Computed values

Q: What does BEEF-vdW give for La₆GdSe₈ [Fm3̄m] ((001)-plane biaxial strain: -3.6%)?
A: The electronic density of states near the Fermi level (within about 0.4 eV) is 0.832 states/eV per atom, the spin polarization near E<sub>F</sub> is -39.02 % and the maximum spin magnetic moment on a single atom is 6.668 μB.

Task: estimate the DFT-r2SCAN result for Sn3NbN [Pm-3m].
Answer: electronic density of states near the Fermi level (within about 0.2 eV) 0.592 states/eV per atom

Q: What does DFT-r2SCAN give for Zr3PtPdNiAl3 [P-62m]?
A: The average volume per atom is 17 Å³ per atom.

Q: What does SevenNet-l3i5 (machine-learned potential) give for Ba8Cu3Ag3Zn2 [P1]?
A: The average volume per atom is 35 Å³ per atom.

Q: What does revTPSS give for SrPb2Se3 [Immm]?
A: The harmonic average of the effective mass of holes over crystal directions is 0.267 mₑ.

Task: estimate the PET-OMat-S (machine-learned potential) result for ZnCu<sub>2</sub>Al<sub>2</sub>Se<sub>6</sub> [P1, No. 1].
Answer: Hill shear modulus 15.08 GPa, Hill Young's modulus E<sub>H</sub> 39.96 GPa, ν<sub>VRH</sub> 0.325, aggregate compressional wave velocity V<sub>P</sub> 3.539 km/s, transverse acoustic velocity v<sub>T</sub> in polycrystalline form 1.804 km/s and Debye characteristic temperature from elastic data 210.2 K

Q: What does DFT-PBEsol give for Ti<sub>4</sub>Ru<sub>3</sub> [R-3, No. 148]?
A: The electronic density of states near the Fermi level (within about 0.4 eV) is 0.684 states/eV per atom.

Q: What does DFT-r2SCAN give for Y<sub>3</sub>TiCo<sub>8</sub> [R3m, No. 160] (remark: doubtful)?
A: The magnetic moment is 0.6 μ_B/atom.

Task: estimate the DFT (LDA) result for orthorhombic CsPbBr3 [Pnma].
Answer: calculated band gap E<sub>g</sub> 2.7 eV

Task: estimate the BLYP result for FeNi2Se4 [C2/m] (spins 120° spiral).
Answer: magnetic moment 0.0 μ_B/atom

Q: What does PET-MAD-S 1.6 (machine-learned potential) give for Hf3TiBi2As2 [P-3m1] (P-3m1 order with 0% unlike pairs)?
A: The configurational energy (P3m1 ordering taken as zero) is 2.239 meV atom⁻¹.

Q: What does DFT-r2SCAN give for kotulskite (PdTe)?
A: The electronic density of states near the Fermi level (within about 0.2 eV) is 0.504 states/eV per atom, the average Fermi velocity is 5.909 10⁵ m/s, the Hill shear modulus is 19.61 GPa, the Hill Young's modulus E<sub>H</sub> is 55.39 GPa, the elastic modulus C<sub>11</sub> is 137.6 GPa and the elastic modulus C<sub>12</sub> is 105.2 GPa.